infinite-layer NdNiO2, along: 0 0 1 by DFT-PBEsol → ideal tensile strength 38.8 GPa, critical tensile strain εc at peak stress 44 %